crystal, space group, case, functional, remark, HR factor of the defect, acceptor emission bandwidth at RT [eV]
monoclinic SnBeAsP, #9, Si_P, "the study of a defect (r²SCAN, along one configuration coordinate)", -, 3.5, 0.26
tetragonal Bi2Sr4O, #107, Pb_Bi, "the study of a defect (r²SCAN+rVV10, along one configuration coordinate)", -, 10.9, 0.27
trigonal ordered Mg0.8Cd0.2Se, #156, Li_Mg, "the study of a defect (r²SCAN+rVV10, along one configuration coordinate)", -, 31.7, 0.539
HgAl2Te4, I-4, Be on Al's site, "the study of a defect (r²SCAN+rVV10, along one configuration coordinate)", -, 17.9, 0.354
orthorhombic YF3, Pnma, O on F's site, "the study of a defect (r²SCAN, along one configuration coordinate)", -, 46.1, 0.79
orthorhombic Au2Se3O10, #36, As_Se, "the study of a defect (r²SCAN+rVV10, along one configuration coordinate)", -, 14.6, 0.39
pyrite-type MgO2, -, N_O, "the study of a defect (r²SCAN, along one configuration coordinate)", -, 31.2, 0.968
triclinic Re6TlSe8Cl3, #2, As_Se, "the study of a defect (r²SCAN+rVV10, along one configuration coordinate)", -, 5.7, 0.21
tetragonal CO2, #136, N_O, "the study of a defect (r²SCAN+rVV10, along one configuration coordinate)", relaxed again to a volume 9% smaller than its try's, 2.6, 0.589
tetragonal SrO2, #139, N_O, "the study of a defect (r²SCAN, along one configuration coordinate)", -, 15.6, 0.822
Cd2Zn2TeSe3, C2, As on Se's site, "the study of a defect (r²SCAN+rVV10, along one configuration coordinate)", -, 7.9, 0.22
CsYSe2, R-3m, As on Se's site, r²SCAN+rVV10, -, 23.1, 0.37
cubic Sc2GeSe4, #227, As_Se, "the study of a defect (r²SCAN+rVV10, along one configuration coordinate)", -, 7.7, 0.23
trigonal ordered ZnTe0.8Se0.2, #156, Sb_Te, "the study of a defect (r²SCAN+rVV10, along one configuration coordinate)", -, 14.0, 0.30
keatite (SiO2), -, N_O, "the study of a defect (r²SCAN, along one configuration coordinate)", -, 16.8, 0.907
triclinic W2LaLiO8, #2, Nb_W, "the study of a defect (r²SCAN, along one configuration coordinate)", -, 29.7, 0.754
monoclinic V2MgO6, #12, Si_V, "the study of a defect (r²SCAN, along one configuration coordinate)", -, 19.6, 0.682
monoclinic AlCdCuS3, #8, P_S, "the study of a defect (r²SCAN, along one configuration coordinate)", -, 5.2, 0.24
brownmillerite Sr2In2O5, Ima2, N on O's site, "the study of a defect (r²SCAN+rVV10, along one configuration coordinate)", -, 20.5, 0.54
tetragonal BeMgSi2P4, #82, B_Si, "the study of a defect (r²SCAN, along one configuration coordinate)", -, 8.4, 0.37